Simulation summary

## La6NS2Se3 (C2/m), neutral La vacancy defect (site 2 of 2), 36-atom supercell, elemental reference states
r²SCAN results
formation energy: 2.48 eV

## Mg2In3 (R-3m)
LDA results
DOS within ~0.4 eV of E_F: 0.373 states/eV per atom